r2SCAN predicts that the (001) face of BaMgCu (P4/nmm) has a specific surface energy of 0.21 J/m2.
r2SCAN+rVV10 gives the (100) surface of Cs2S (I4/mcm) a specific surface energy of 0.22 J/m2.
r2SCAN gives the (0001) surface of Y5Zr2N6F2 (R-3m) a specific surface energy of 0.11 J/m2.
r2SCAN+rVV10 predicts that the (103) face of MgGa2SiAs4 (I-42m) has a specific surface energy of 0.93 J/m2.
r2SCAN gives the (001) face of Co2B (I4/mcm) a specific surface energy of 2.79 J/m2.
r2SCAN+rVV10 gives the (110) surface of IrAsSe (Pca21) a specific surface energy of 1.61 J/m2.
r2SCAN+D3 gives the (01-13) face of VSb2I2 (P-3m1) a specific surface energy of 0.46 J/m2.
r2SCAN predicts that the (010) face of SnNb2O7 (C2/c) has a specific surface energy of 1.11 J/m2.
r2SCAN predicts that the (010) surface of Pt3AgSn4 (Cmce) has a specific surface energy of 0.95 J/m2.
r2SCAN+U gives the (11-1) face of NiAl5O9 (Cc) a specific surface energy of 1.89 J/m2.
r2SCAN predicts that the (11-2) face of La2InAlO6 (P2_1/c) has a specific surface energy of 1.20 J/m2.
r2SCAN gives the (20-1) face of Cs4Cu2Mg2Ga2Se5S3 (C2) a specific surface energy of 0.27 J/m2.
r2SCAN gives the (0001) face of Nb2S3 (P-6m2) a specific surface energy of 0.05 J/m2.
r2SCAN predicts that the (103) surface of La3CoGa2 (P4/mmm) has a specific surface energy of 0.92 J/m2.
r2SCAN predicts that the (010) face of Ba3Co4Al17 (Cmmm) (no spin) has a specific surface energy of 0.74 J/m2.
r2SCAN predicts that the (11-20) face of Hf2W3Al (R-3m) has a specific surface energy of 2.65 J/m2.
r2SCAN predicts that the (0001) face of Li2MoN2 (P6_3/mmc) has a specific surface energy of 0.16 J/m2.
r2SCAN predicts that the (001) surface of Sc7Hf12TiMo4N24 (C2) has a specific surface energy of 2.71 J/m2.
r2SCAN gives the (100) face of Os4TlSb12 (Im-3) a specific surface energy of 0.75 J/m2.
r2SCAN gives the (11-1) face of Na14Cd3Sb4O20 (P-1) (remark: may be polar) a specific surface energy of 0.79 J/m2.
r2SCAN+rVV10 gives the (001) face of ZnNiP2S6 (P2_1/c) a specific surface energy of 0.15 J/m2.
r2SCAN+U gives the (1-10) face of Ba2Sr2BiNi8V7O32 (P1) a specific surface energy of 0.88 J/m2.
r2SCAN+U predicts that the (010) face of CuAl2O4 (Imma) (remark: perhaps lowered by a distortion) has a specific surface energy of 1.99 J/m2.
r2SCAN gives the (11-20) surface of CoNiSi4 (R-3m) (no spin) a specific surface energy of 1.73 J/m2.
r2SCAN+rVV10 gives the (12-31) face of SF6 (P-3m1) a specific surface energy of 0.12 J/m2.
r2SCAN gives the (10-11) face of Ta7N9 (P321) a specific surface energy of 2.08 J/m2.
r2SCAN gives the (001) face of Ti2TaC3 (Immm) a specific surface energy of 1.69 J/m2.
r2SCAN gives the (105) face of CsPd2As2 (I4/mmm) (remark: perhaps lowered by a distortion) a specific surface energy of 0.36 J/m2.
r2SCAN gives the (01-12) face of LiNbO3-type LiTaO3 a specific surface energy of 1.07 J/m2.
r2SCAN predicts that the (121) face of PbLa7GaAl7O24 (P1) has a specific surface energy of 1.56 J/m2.
r2SCAN predicts that the (01-12) face of Ca3(BO3)2 (R-3c) has a specific surface energy of 0.85 J/m2.
r2SCAN gives the (10-11) face of SrZr2N3 (P6_3/mmc) a specific surface energy of 1.47 J/m2.